Ti4Pt5Al in P4/mmm
functional: PET-OMat-S (machine-learned potential)
energy of formation: -0.93 eV/atom

Pt3AgAu in Cm, Cm atomic arrangement
functional: GGA-PBEsol
volume: 15.6 Å³/atom

Rb2CdGeSe4 in I-4, [100], [001] shear strain component = +1.5%
functional: r2SCAN0
calculated smallest direct gap: 3.391 eV

InBi2 in P6/mmm
functional: SevenNet-0 (machine-learned potential)
shear modulus (Hill average): 3.47 GPa
Young's modulus (Hill average): 10.13 GPa
elastic constant C11: 43.71 GPa
elastic constant C12: 42.12 GPa
elastic constant C13: 31.08 GPa
elastic constant C33: 79.08 GPa

WO3 in P4/nmm, +2.25% shear strain between [100] and [001]
functional: vdW-DF3-opt2
remark: doubtful
mean electron mass: 0.25 m_e
lab value: unstrained WO3 (P21/c): electron mass 0.9 m_e (298 K, approximate value)

Cd5OS4 in I-4m2
functional: MACE-MPA-0 (machine-learned potential)
remark: without LO-TO splitting
top optical phonon: 349 cm-1

Sc6SnGeSe4 in C2/m
functional: r²SCAN
volume: 21.5 Å³/atom

LiCd2GaTe4 in I-4
functional: LDA
mean electron mass: 0.11 m_e

Cd2ZnSSe2 in Cmc21, -2.4% uniaxial strain along [100]
functional: vdW-DF-cx
mean electron mass: 0.10 m_e

Ag2MgSiO4 in I-4, external pressure of 6 GPa
functional: PET-MAD-S 1.6 (machine-learned potential)
volume: 12.4 Å³/atom

GaAsO3 in R3m
functional: HSE
density: 5.107 g/cm³
mean distance to the nearest neighbour: 1.819 Å
lattice constant a: 5.449 Å
lattice constant c: 7.308 Å
mean distance from the Ga site to its 6 nearest neighbours: 2.034 Å

PdIn5 in P4/mmm
functional: r²SCAN
calculated band gap: 0.00 eV

MnPdNi6 in P-6m2
functional: PET-OMat-S (machine-learned potential)
volume: 11.7 Å³/atom

WMo2Se4Te2 in P-6m2
functional: GGA-PBEsol
remark: doubtful: it includes the strain energy of another functional's geometry
energy of formation: -0.46 eV/atom

MgNi4Ga3 in R-3m
functional: r²SCAN
density of states within about 0.2 eV of the Fermi level: 0.439 states/eV per atom

CdZn6S7 in R3m
functional: GGA-PBEsol
calculated smallest direct gap: 1.557 eV

dicesium zinc tetraiodide in P21/m, in the Cs2CdI4 lattice
functional: GGA-PBEsol
shear modulus (Hill average): 2.92 GPa
Young's modulus (Hill average): 7.35 GPa
Poisson's ratio (Hill average): 0.262
longitudinal speed of sound in a polycrystal: 1.468 km/s
transverse speed of sound in a polycrystal: 0.834 km/s

KNaTa2O6 in Amm2
functional: GGA-PBEsol
lattice constant a: 7.937 Å
lattice constant b: 5.614 Å
lattice constant c: 5.614 Å
density: 6.903 g/cm³
mean distance to the nearest neighbour: 2.140 Å

WMo7 in Fm-3m
functional: EAM (force field)
remark: doubtful: the cell is unstable against strain in DFT
shear modulus (Hill average): 53.97 GPa
Young's modulus (Hill average): 142.8 GPa
elastic constant C11: 174.9 GPa
elastic constant C12: 114.4 GPa
elastic constant C44: 79.47 GPa
Poisson's ratio (Hill average): 0.323

RuZn2Cu4 in R3m
functional: GGA-PBEsol
volume: 12.4 Å³/atom

Hf2VS4Se2 in Cm
functional: r2SCAN+D3(BJ)
density of states within about 0.2 eV of the Fermi level: 0.308 states/eV per atom
spin polarisation near the Fermi level: 76.79 %
largest spin moment on one atom: 1.269 μB

Fe6Cu3PdNi2 in P4/mmm, -2.25% biaxial strain in the (001) plane, other dimensions held
functional: r²SCAN
density of states within about 0.4 eV of the Fermi level: 0.591 states/eV per atom
spin polarisation near the Fermi level: -53.94 %
largest spin moment on one atom: 2.976 μB
energy relative to the unstrained cell: 15.53 meV/atom
mean in-plane stress, positive in tension: -9.848 GPa

C4Cl3CoO4Ge in R3, external pressure of 2 GPa
functional: HSE06+D3(BJ)
volume: 17.0 Å³/atom

InBiSe2 in R3m, under uniaxial strain of +1% in the [1-100] direction
functional: DSH
remark: doubtful: the k-points may have missed a band edge, or a crossing of bands
calculated band gap: 0.59 eV

Au3AgPb4 in R3m
functional: LAK
volume: 27.9 Å³/atom

Mn2NiO8 in P-3, parallel magnetic moments
functional: rev-vdW-DF2
volume: 13.0 Å³/atom

beta-Si3N4 in P63/m, -0.8% uniaxial strain along [0001]
functional: PET-OMat-S (machine-learned potential)
energy relative to the unstrained cell: 0.987 meV/atom
uniaxial stress, positive in tension: -3.788 GPa

Y3O2 in R-3m, in the Y3N2 lattice
functional: r2SCAN+rVV10
remark: doubtful: the average over energy may be far from the value at the Fermi level itself, and can even change the other way
density of states within about 0.2 eV of the Fermi level: 0.711 states/eV per atom

Mg5HgS4Se2 in P3m1
functional: HSE
calculated band gap: 2.26 eV

RbReF6 in Fm-3m
functional: PBEsol+SOC
remark: doubtful: the gap is so narrow that the bands may be crossed or inverted
calculated band gap: 0.12 eV

Nb7Mo in I4/mmm
functional: GFN1-xTB (tight binding)
elastic constant C44: 47.67 GPa
Poisson's ratio (Hill average): 0.336

VMoSi in Pnma
functional: r²SCAN
volume: 14.2 Å³/atom